* amorphous Ga2O3, Ga atom (bonded to 4 O at 1.84 to 1.90 Å) (the higher in coupling of 2 such), defect-free, melt-quenched sample 4: HSE06 on r2SCAN geometries (remark: such values missed their lab check; a learned potential made the glass; the sign means little, as η is near 1) quadrupole interaction constant C_Q of the ⁷¹Ga nucleus 15.6 MHz
* bare Ni(111), ordered monolayer of the thiol C2H6S (R-SH → RS* + ½ H2, R = ethyl), 5.5 molecules per nm², 2 per cell: r2SCAN+rVV10 on rev-vdW-DF2 geometries (remark: this kind of calculation missed its lab check; such changes were mostly too negative) work function change upon coating -1.55 eV
* copper (space group Fm-3m), substitutional Zn (Zn_{Cu}): r2SCAN + defect scattering theory residual resistivity increase per at.% of defects, dilute limit 0.263 μΩ cm per at.%
* a-InGaZnO4 model prepared by cooling at 270 K/ps, O atom (bonded to 1 In and 2 Ga; 3.35 Å from the defect) at an O vacancy (charge +2; the missing O was bonded to 1 In and 3 Zn; nearest metals Zn at 1.9 Å, Zn at 2.1 Å, In at 2.6 Å, Zn at 2.9 Å and Ga at 3.3 Å): HSE06 on r2SCAN geometries (remark: such values missed their lab check; a learned potential made the glass; includes a lasting rearrangement of the glass) ¹⁷O NMR quadrupolar coupling parameter C_Q 5.09 MHz
* decomposition of surface-bound SiH3SiH2SiH2 to surface-bound SiH3SiH2 and SiH2 on silicon-terminated NbSi2(10-12): rev-vdW-DF2 (remark: this method missed its lab check) activation energy from the adsorbed reactant 0.37 eV
* monoclinic HfO2 (space group P21/c), Nb on Hf's site next to a vacancy of O, on the O site with 4 Hf neighbours at a mean 2.20 Å, net spin 1 μB at charge -2 and 2 μB at charge -3, in a metastable form at charge -3: DD-r2SCAN (2-/3-) CTL above the VBM 6.24 eV, (2-/3-) CTL below the CBM 0.34 eV
* gas-phase reaction TaBr5 + NH3 → TaBr4(NH2) + HBr: CCSD(T)//PBE0-D3(BJ) (remark: not checked against measurements; the barrier from the reactants' complex may be much higher) enthalpy of activation at 298 K (one step, relative to separated reactants) 27.0 kJ mol⁻¹
* H atom transfer from adsorbed CH3NH2 to the Si-terminated NiSi2(111) surface, leaving CH2NH2*: harmonic transition-state theory on rev-vdW-DF2 (remark: this method missed its lab check on barriers) log10 of the forward rate coefficient in s⁻¹ at 200 °C -6.6, log10 of the forward rate coefficient in s⁻¹ at 300 °C -3.1, log10 of the forward rate coefficient in s⁻¹ at 400 °C -0.6, log10 of the site-normalized backward rate constant in s⁻¹ at unit coverages, 300 °C -1.4, reactive sticking coefficient at 300 °C (log10) -10.9
* CoCp(CO)2 adsorbed on hydroxylated hexagonal La2O3(0001), with 10.0 OH per nm², not dissociated, surface concentration 0.83E14 cm-2: HSE06-D3//r2SCAN+rVV10 (remark: not checked against measurements; one of several forms of this termination; the surface is metastable, as it has a lower form; a bond of the surface opens) adsorption energy, defined as E(adsorbate/surface) − E(surface) − E(free adsorbate) -1.43 eV
* gaseous SiF3O, name: trifluorosiloxy radical: binary-encounter-Bethe (BEB) theory on Hartree-Fock orbitals with an ωB97M-V threshold (remark: not checked against measurements) total cross section for ionization by electron impact at 15 eV 0.0275 Å², total cross section for ionization by electron impact at 20 eV 0.315 Å², total cross section for ionization by electron impact at 30 eV 2.06 Å², total cross section for ionization by electron impact at 50 eV 4.21 Å², total cross section for ionization by electron impact at 70 eV 5.21 Å², total cross section for ionization by electron impact at 100 eV 5.74 Å²
* the gas-phase ion-pair formation e⁻ + TiF3(NMe2) → TiF3⁻ + NMe2⁺ + e⁻: B2GP-PLYP-D3(BJ)//ωB97X-D3(BJ) (remark: not checked against measurements; a ground state's spin is unsure; the ion is taken intact, though it has a lower isomer) reaction threshold energy from thermochemistry at 0 K 11.19 eV
* a single Ru adatom on Au(111): RPBE (remark: the same calculation in r2SCAN+rVV10 missed its lab check on metal adatoms) atomic adsorption energy with respect to the isolated atom (negative means binding) -2.561 eV
* NH2/NH-terminated β-Si3N4(0001) with 6.0 NH2 nm⁻² and 6.0 NH nm⁻², Cl atom (in Cl2Hf; bonded to Hf; one of 2 alike) of the adsorbed product of the step N-H* + N-HfCl3* → (N)2HfCl2* + HCl (earlier: HfCl4 binds at N-H and loses Cl as HCl), adsorbed at a surface density of 0.67 × 10¹⁴ per cm²: r2SCAN on r2SCAN+rVV10 geometries (remark: the product may have lower forms) ground-state Bader charge of Cl -0.71 e, final-state partial charge on Cl from Bader analysis, including the charge of the core hole 0.05 e, increase in the adsorbate's Bader electron population with the core hole (an overestimate of the charge transfer) 0.27, CLS_max − CLS_min for Cl 2p3/2 over like atoms (initial state) 0.24 eV
* pre-reaction complex of the gas-phase protolysis WOCl4 + N2H4 → WO(NH2NH)Cl3 + HCl, singlet state: PBE0-D3(BJ)//ωB97X-D3(BJ) (remark: not checked against measurements) H_rel (298 K, separated reactants as zero) -97.8 kJ mol⁻¹
* Ta4N5 (space group I4/m), interstitial Co (Co_{i}) diffusion: DFT (r2SCAN) (remark: not checked against measurements; a lower path may be missing) migration barrier in all three dimensions 4.77 eV, dissolution energy of Co at the rate-limiting saddle point (reference: bulk cobalt) 6.55 eV
* gaseous InH2(NH3), name: amminedihydridoindium: ωB97X-D3(BJ) In(center)–H(ligand) distance 1.754 Å, r(In-N) 2.428 Å, θ_H-In-H 120 degrees, ∠H–In–N 94 degrees